{"compound": "LaCuO3", "space_group": "Pbcm", "method": "r2SCAN", "elastic constant (C44) [GPa]": 58.1, "elastic constant (C55) [GPa]": 42.2, "elastic constant (C66) [GPa]": 51.7}